First-principles data

C8H20AlNO in P-1 | HSE06 | calculated smallest valence-to-conduction band separation at the same k-point: 6.17 eV | calculated E$_{gap}$ with SO coupling: 6.07 eV